Simulation summary

vacancy left by removing one Ir atom from the Ir/Si-terminated (010) surface of MnP-type IrSi, ideal cut
functional: PBEsol
remark: the same calculation in r2SCAN missed its lab check on pure metals' adatoms; the perfect crystal would probably distort at 0 K; a lower path may exist; this ideal face wouldn't be stable in equilibrium; the crystal distorts easily, so it may depend on the cell; may not be converged with the cell's size
ΔE$_{f}$ + ΔE$_{m}$ for diffusive transport along [100], stoichiometric crystal at 300 °C: 1.92 eV
sum of formation and migration energies for diffusion across [100], stoichiometric composition at 300 °C: 3.29 eV